At the r2SCAN+rVV10 level, KNbO<sub>8</sub>V<sub>2</sub> (Pnma) shows a magnetic moment of 0.00 μB/atom.